Simulation summary

PBEsol run on trigonal La3In2Ge (P-3m1) finished: formation energy from the elements = -0.6 eV/atom